Calculated properties

Formula; Symmetry; System; Theory; Remark; Result
amorphous InGaZnO4 of low density (4.75 g/cm³); -; "O atom (of a hydroxyl; neighbours Ga at 1.92 Å (which has 4 O), In at 2.21 Å (5 O); H at 0.992 Å; 0.99 Å from the defect) at interstitial H (charge -1; as a hydroxyl; nearest metals Ga at 2.5 Å, Zn at 2.7 Å, In at 2.8 Å, In at 3.1 Å and In at 3.1 Å)"; r²SCAN; "not checked against measurements; a learned potential made the glass; metals trap two of the electrons, and in HSE06 such forms are almost never as stable as charge +1; includes a lasting rearrangement of the glass; without the cell's charged background, about 0.2 eV higher per unit of positive charge; with the core hole its sign may differ"; "initial-state O 1s core-level shift (CLS) from the mean O binding energy in the defect-free film 0.81 eV; initial-state O 1s core-level shift (CLS) from the same atom's binding energy in the pristine structure 0.74 eV"
a-TiO2 with a surface OH coverage of 4.1 per nm²; -; reaction O-H* + Ru(dmpd)2 → O-Ru(dmpd)* + Hdmpd (Ru(dmpd)2 = bis(2,4-dimethylpentadienyl)ruthenium), at a gas pressure of 10 Pa, in a 1.46 nm² simulation cell; transition-state theory on HSE06-D3(BJ)//r²SCAN+rVV10; "r2SCAN+rVV10 missed its lab check on sticking probabilities; one patch of a glass that a learned potential made"; "Ea(from adsorbed state, 250 °C) in the Arrhenius rate law 0.80 eV; log10 of the first-order rate constant for reaction of the adsorbed species, in s⁻¹, at 250 °C 4.2; lg(k_rev/s⁻¹), T = 250 °C 6.5; lg(rf / s⁻¹) per site, reverse reaction excluded, T = 250 °C 3.7"
amorphous SiO2 with 4.1 OH per nm²; -; "reaction O-H* + MoO2Cl2 → O-MoO2Cl* + HCl at a full inhibitor layer of butyltrihydroxysilane (bound by Si(nBu)(OH)3 + H* → SiC4H11O2* + H2O; 2.8 per nm²), less one molecule per cell,, 1.45 nm² cell, gas at 10 Pa"; transition-state theory on optB88-vdW//r²SCAN+rVV10; "not checked against measurements; one patch of a glass that a learned potential made; the slab has a lower form; with estimated vibrations"; "Ea(from adsorbed state, 400 °C) in the Arrhenius rate law 0.45 eV; log10 of the first-order rate constant for reaction of the adsorbed species, in s⁻¹, at 400 °C 9.9; lg(k_rev/s⁻¹), T = 400 °C 9.4; kB T² d ln k_des/dT for the gaseous product at 400 °C 0.48 eV; decadic logarithm of the rate constant for release of the gaseous product from the surface in s⁻¹ at 400 °C 12.7; decadic logarithm of the reaction probability per incident molecule at 400 °C -0.8"
the reaction RuCp2* → Ru(cyclo[CCHCHCHCH])(Cp)* + H* on Ru(0001); -; -; harmonic transition-state theory on optB88-vdW//rev-vdW-DF2; the same calculation in rev-vdW-DF2 missed its lab check on barriers; "200 °C forward rate constant, log10(k/s⁻¹) 10.6; 300 °C forward rate constant, log10(k/s⁻¹) 11.0; 400 °C forward rate constant, log10(k/s⁻¹) 11.3; log10 of the reverse rate constant in s⁻¹ at 300 °C, per site at unit coverages -10.3; log10 of the probability of reaction per surface impingement from the gas at 300 °C 0.0"
the reaction MoO2Br2* + Si* → MoO2Br* + SiBr* on Mo(111); -; -; r²SCAN+rVV10//rev-vdW-DF2; "the same calculation in rev-vdW-DF2 missed its lab check; a reactant or product has no intact minimum"; ETS − EIS, with the reactants adsorbed separately as the initial state 1.07 eV
HfO2; Pca21; N on O's site, charge +2, spin 1/2, on the O site with 3 Hf at a mean 2.10 Å, about C1 symmetry, nucleus: Hf with 6 O at 2.05 to 2.20 Å and 1 N at 2.20 Å, 2.2 Å from the atom with the most spin; r²SCAN on HSE06 geometries; "the electron may be partly the host's own; the isotropic part lacks core polarization"; "isotropic hyperfine coupling constant of ¹⁷⁷Hf -16.1 MHz; axial part (A∥ − A_iso)/2 of the ¹⁷⁷Hf hyperfine tensor -0.31 MHz"
three-reactant thermal ALD of rhodium on the Rh(111) facet, with a Rh(CH2CHCH2)(CO)2 dose, then a NH3 dose, then a H2 dose; -; doses: 10 Pa for 2 s then 100 Pa for 10 s then 100 Pa for 10 s, with 5 s purges; a mean-field microkinetic model on rev-vdW-DF2 (worse than guessing on published processes); "this model missed its lab check; the model has no sink for the precursor's carbon, so any that stays limits growth; unlimited, CVD-like growth from an endless supply of gas, with solid C favoured"; "net Rh deposition per ALD cycle at 300 °C 17 atoms/nm²; net Rh deposition per ALD cycle at 400 °C 300 atoms/nm²"